crystal & space group & system & theory & remark & result \\
\hline
uncovered W(110) compared with a NH₂/NH₃ (3:1)-terminated AlN(0001) surface, one group per top Al atom & - & initial uptake of tetrakis(dimethylamido)hafnium after the inhibitor trimethoxy(propyl)silane (100 Pa; a full layer wherever it stays), 10 Pa precursor partial pressure & transition-state theory on optB88-vdW//r²SCAN+rVV10 (no better than guessing on published processes) & r2SCAN+rVV10 missed its lab check on sticking probabilities; first steps on ideal surfaces, not a film's selectivity; this approach missed its lab check on selectivity & orders of magnitude by which uptake on W(110) is faster than on AlN at 150 °C -7.8 \\
substitutional In on the Si site 3.5 Å below the Ni-terminated δ-Ni₂Si(100) surface & - & lattice constants ordered b < a < c & r²SCAN+rVV10 on rescaled rev-vdW-DF2 geometries & the same calculation in rev-vdW-DF2 missed its lab check on pure metals; the clean slab may be magnetic & formation energy of substitutional In at the Si site relative to InH₃(g) − 3/2 H₂(g) and Si(s) 0.03 eV \\
a C vacancy in a stack of monoclinic HfO2(001) between TaC(001) electrodes & - & 4.4 Å inside the electrode from interface 1, at a site bonded to 6 Ta, 7.5×10¹³ per cm² & PBEsol & one site in one model; only its sign was checked against measurements & change in electron barrier height, ΔΦ_B,n (positive = higher EWF) -0.01 eV \\
antipolar Pbca ZrO₂ co-doped with 3.12% La and 3.12% Y on the cation sublattice and charge-compensated by 1.56% vacancies on the O sublattice & - & zero external stress, random alloy modelled by one Zr₃₀LaYO₆₃ SQS & HSE06 on r²SCAN+rVV10 geometries & not checked against measurements & energy of the highest filled state with respect to the polar Pca2_1 phase's, with the anions as the alignment reference -0.09 eV; ΔE_CBM vs polar Pca21 phase (anion alignment) 0.10 eV \\
neutral C atom interacting with a neutral Nb atom in vacuum & - & lowest-energy spin-unrestricted solution found & scalar-relativistic r²SCAN & - & expectation value of S² at a separation of 1.5 Å 1.00 \\
Ru(chd)(CO)3 adsorbed on Ru/Si-terminated CsCl-type RuSi(110) precovered with 12.9 Si per nm² & - & 1.7 nm² cell, chd: 1,3-cyclohexadiene & rev-vdW-DF2 & - & q_Bader(ads) -0.11 e; Δφ on adsorption 0.26 eV; top harmonic vibrational frequency of the adsorbed species 3053 1/cm \\
HfN & #225 & interstitial Ni & r²SCAN & not checked against measurements; it pushes an atom of N off its site & solution energy of Ni relative to bulk Ni 6.08 eV \\
In₂O₃ (amorphous) & - & O atom (neighbours In at 2.07 Å (which has 5 O), In at 2.11 Å (5 O), In at 2.14 Å (6 O)), no defects, quench #3 & LAK ΔSCF on r²SCAN geometries & not checked against measurements; a learned potential made the glass & ΔBE(O 1s) relative to the O mean in the defect-free film -0.08 eV \\
non-crystalline SiO₂ bearing 4.1 surface OH groups per nm² & - & reaction O-H* + SiH(NMe2)3 → O-Si(NMe2)3* + H2 (first ligand exchange), calculated in a cell of 1.45 square nanometers & HSE06-D3(BJ)//r²SCAN+rVV10 & r2SCAN+rVV10 missed its lab check on barriers; one patch of a glass that a learned potential made & activation energy from the adsorbed state 1.87 eV; saddle-point energy relative to the reactant asymptote 0.53 eV; back-reaction barrier from the surface-bound products 2.15 eV \\
wurtzite GaN with Zn on 25% of the cation sites and Nb on 12.5% of the cation sites & - & stress-free, one quasi-random Ga30Zn12Nb6N48 cell, single domain & LDA & the same calculation in r2SCAN+rVV10 missed its lab check & piezoelectric coefficient d33 5.8 pm/V; piezoelectric coefficient d31 -2.5 pm/V; piezoelectric coefficient d15 -3.2 pm/V; film piezoelectric modulus d33,f under substrate clamping, along c 3.94 pm/V \\
breaking of the silicon-silicon bond in SiF₃-SiH₃ (a molecular model of silicon) by the OH⁻ ion in water & - & 3 additional explicit water molecules, 1 M etchant, associative mechanism & DLPNO-CCSD(T)/CBS//B3LYP-D4 plus ωB97M-V/SMD solvation & this method missed its lab check & overall free-energy barrier ΔG‡ (25 °C, largest climb from the reactants or any earlier minimum) 76.0 kJ mol⁻¹; log10 of the per-bond transition state theory rate in s⁻¹ at 25 °C in 1 M etchant -0.5 \\
GeH(GeH₃)₂-H oxidation at the Ge-H bond (Ge cluster model, oxidant: H₂O₂, solvent: water) & - & no further explicit waters, etchant at 1 mol/L, one-step oxidation & ωB97M-V/SMD//B3LYP-D4 & this method missed its lab check; the change with temperature is unreliable; a closed shell was kept, though an open one is lower; B3LYP-D4 and ωB97M-V disagree, so the saddle may be misplaced; probably too high, as this functional overestimates saddles with a long O-O bond; ωB97M-V's barriers for Ge and SiGe are far above those from measured etch rates & overall free-energy barrier ΔG‡ (80 °C, largest climb from the reactants or any earlier minimum) 168.9 kJ mol⁻¹; log10 of the per-bond transition state theory rate in s⁻¹ at 80 °C in 1 M etchant -12.1 \\
an O vacancy near the interface of HfO2/SiO2 on Si(001) & - & 0.3 Å into the Si from interface 1, the upper (001) face of Si against SiO2, total charge +1, reaction: Si-H-Si → Si-Si + H on a nearby anion & r²SCAN + harmonic transition-state theory & one path at one site in one model; only H's modes are counted; no tunnelling; not checked against measurements & hydrogen/deuterium rate ratio of the forward reaction at 125 °C 1.6; hydrogen/deuterium rate ratio of the forward reaction at 400 °C 1.5 \\
protonolysis reaction MoCl₅(g) + HCOOH(g) → Mo(HCOO)Cl₄(g) + HCl(g) & - & - & PBE0-D3(BJ)//ωB97X-D3(BJ) (ωB97X-V for some structures) & the same calculation in ωB97M-V missed its lab check on transition metals' reaction enthalpies & ΔH of reaction at 298 K 0.2 kJ mol⁻¹ \\
ligand exchange reaction [Bi(H₂O)₈]³⁺ + C₆H₄N₃⁻ → [Bi(C₆H₅N₃)(OH)(H₂O)₆]²⁺ + H₂O in water & - & ligand, in any protonation state: benzotriazole & ωB97M-V/C-PCM//B3LYP-D4 with no outer waters & the same calculation in ωB97M-V/SMD missed its lab check & log K for binding at 25 °C 16.6 \\
hexagonal InN & - & Mg atom occupying an In lattice site, q = -1, defect density 1×10²⁰ cm⁻³, without phonon-carrier scattering, orientational average & r²SCAN + T-matrix and Boltzmann transport & this method missed its lab check on dopants that give free carriers; the defect's scattering is probably a little low & lattice thermal conductivity κ_L at 200 K 100 W m-1 K-1; lattice thermal conductivity κ_L at 400 K 51.1 W m-1 K-1; lattice thermal conductivity κ_L at 600 K 34.5 W m-1 K-1 \\